First-principles data

Formula; System; Functional; Remark; Energy relative to the polar Pca21 film [meV per formula unit]
monoclinic (P21/c) ZrO2 with uncompensated vacancies on 3.12% of the O sites; clamped to the polar phase's (001) plane at 0% biaxial strain, in its own lowest orientation, Zr32O62 cell; r2SCAN+rVV10; not checked against measurements; -23.5